First-principles data

r²SCAN and r²SCAN+rVV10 predicts that Tl4PbI6 (Pbam) has a static dielectric constant of 20.2.

DFT (r2SCAN) predicts that LiH (Fm-3m, cubic) has a static dielectric constant of 13.4. Experimentally, it has a static permittivity of 12.9 (table mostly at 300 K).